When SrZrO2S (P4mm) is calculated with DFT-PBEsol, the bulk modulus B0 is 94 GPa.

When LaIrSiC (P4/nmm) is calculated with optB88-vdW, the computed bandgap energy is 0.00 eV.

We ran r2SCAN+D3(BJ) on InGa3Te2Se2 (R3m) (remark: without LO-TO splitting) and found that its highest-frequency Γ mode without LO–TO splitting is 290 cm^-1.

We ran DFT-PBEsol on InGa3AlN5 (R3m) and found that its minimum optical phonon frequency ω_min at the Γ point (imaginary modes negative) is 66.97 cm^-1.